Calculated properties

When the (100) surface of WTiO4 (I-4m2) (5.9 Å film) is calculated with CHGNet 0.3.0 (machine-learned potential), the surface energy is 0.6 J/m2.